Simulation summary

crystal, space group, case, theory, remark, result
Ba₂Nb₅O₉ (barium niobium oxide), P4/mmm, -, PBEsol, -, density of states N(E) averaged over approximately E_F ± 0.4 eV 0.202 states/eV per atom
La2AuGe, P4/mmm, "neutral Au interstitial, 32-atom cell, from the pure elements", optPBE-vdW, doubtful: it includes the strain energy of another functional's geometry, defect formation energy 1.14 eV
Mo₂C (molybdenum carbide), Pnnm, "(010)-oriented surface, 10.4 Å film", PET-OMat-S (machine-learned potential), -, surface energy 2.79 J/m²
(101)-oriented YGeS surface, P4/nmm, 17.2 Å film, r2SCAN, doubtful, density of states N(E) averaged over approximately E_F ± 0.2 eV 0.260 states/eV per atom